Computed values

At the r²SCAN level, TiV2C2 (R-3m, No. 166) shows a cell volume per atom of 10.6 Å³ per atom.